r²SCAN+rVV10 gives C2 Fe1 Mn1 O6 (R-3, rhombohedral) a magnetic moment per atom of 0.10 Bohr magnetons per atom.
r²SCAN predicts that a 2D sheet of Mo1 S4 Sn1 (using the ZrSnS4 cell parameters) (remark: doubtful) has an average DOS within approximately ±0.2 eV of the Fermi level of 0.369 states/eV per atom.
PBE gives zinc sulfide (ZnS) (P6422, hexagonal) a calculated band gap of 1.43 eV. In experiments on ZnS (phase not stated), the band gap is 3.68 eV (bulk, approximate value).
LDA predicts that vanadium(III) chloride (VCl3) (R-3, rhombohedral) (pressurized to 4 GPa) has an average DOS within approximately ±0.2 eV of the Fermi level of 0.807 states/eV per atom, a spin polarization around the Fermi energy of 100 % and a largest single-site spin moment (m_max) of 1.633 μB.